DFT results

| Crystal | Symmetry | Case | Functional | Remark | Result |
|---|---|---|---|---|---|
| YInTeS | R3m | - | r2SCAN and r2SCAN+rVV10 | signs depend on the cell's orientation | electrons' part of the Pockels coefficient (r22) -1.27 pm/V; electrons' part of the Pockels coefficient (r33) -1.53 pm/V; electrons' part of the Pockels coefficient (r13) 0.63 pm/V; electrons' part of the Pockels coefficient (r51) 0.55 pm/V |
| BaSc2S4 | Pnma | - | r2SCAN | - | strongest infrared line 265 cm-1; strongest infrared line's intensity 769 km/mol; total infrared intensity 4722 km/mol; highest polar longitudinal frequency 379 cm-1 |
| lanthanum platinum chromium oxide (LaPtCrO6) | P-31c, #163 | - | r2SCAN and HSE06 | - | strongest infrared line 488 cm-1; strongest infrared line's intensity 5079 km/mol; total infrared intensity 9779 km/mol; highest polar longitudinal frequency 681 cm-1 |
| GaTaO4 | C2/m | holes | HSE06 + SOC | - | Seebeck coefficient at 600 K (doping 1e+18 per cm³) 806 μV/K; Seebeck coefficient at 600 K (doping 1e+19 per cm³) 608 μV/K; Seebeck coefficient at 600 K (doping 1e+20 per cm³) 410 μV/K; Seebeck coefficient at 600 K (doping 1e+21 per cm³) 213 μV/K |